Simulation summary

With PBEsol, we obtain for a (111) film of Al3Ag (about 9 Å thick, with Sn for the outermost Ag) (remark: doubtful) a near-Fermi-level density of states (DOS, window half-width ≈ 0.2 eV) of 0.545 states/eV per atom.
Calculations on the Va(S)× defect (site 3 of 4) in V₂S₂SeTe (space group P3m1, trigonal) (36-atom cell, chemical potentials of the pure elements) with SevenNet-l3i5 (machine-learned potential) (remark: doubtful: it includes the strain energy of another functional's geometry) yield a formation energy of 0.9 eV.